DFT (PBEsol) run on PtCu2Zn3 [P4/mmm, no. 123], on the lattice of PtAu2Zn3 (remark: without LO-TO splitting) finished: highest optical phonon frequency at Γ = 157 cm⁻¹
DFT (PBEsol) run on KNaPH [P3m1] (remark: without LO-TO splitting) finished: highest optical phonon frequency at Γ = 2110 cm⁻¹
rVV10 run on InSnS3 [P-31m] finished: isotropic shear modulus μ (Hill approximation) = 9.45 GPa, E_Hill = 25.79 GPa, elastic stiffness coefficient c11 = 90.85 GPa, elastic stiffness coefficient c12 = 32.50 GPa, elastic stiffness coefficient c13 = 12.14 GPa, elastic stiffness coefficient c33 = 33.72 GPa
DFT-LDA run on Hg2Zn3S5 [R3m] finished: B0 = 75 GPa
hybrid DFT (HSE06) run on Ca3Cd2 [Immm, no. 71] (remark: without LO-TO splitting) finished: highest optical phonon frequency at Γ = 177 cm⁻¹
DFT (r2SCAN) run on Ga3AlP3Sb [Amm2, no. 38], on the lattice of Ga3AlP3As finished: ⟨dNN⟩ = 2.351 Å, mean distance between the antimony site and the 4 closest atoms = 2.507 Å
DFT (PBEsol) run on Be3Zn3S5Se [P3m1, no. 156], -1% biaxial strain in the (0001) plane finished: volume per atom = 16.9 Å³ per atom
optB86b-vdW run on Rh2Ni4In2BC [I4/mmm, no. 139] finished: electronic density of states near the Fermi level (within about 0.2 eV) = 0.694 states/eV per atom